DFT results

compound  space group  method  atomic volume [Å³/atom]
tetragonal KNa2BN2  I4/mmm  r2SCAN+rVV10  14.9
LaPdSn  Pnma  PBEsol  23.6
orthorhombic Ca2Pd2Cd  Immm  r²SCAN  22.6
trigonal CaMg2F6  P-31m  r²SCAN  12.4
triclinic ordered Hf0.5Zr0.5Ge2  P-1  BEEF-vdW  18.4
tetragonal CaLa2Se4  I-42d  r²SCAN  26.6
rhombohedral RaCeN2  R-3m  r²SCAN  19.5
Hf3Ta  Fm-3m  r²SCAN  21.1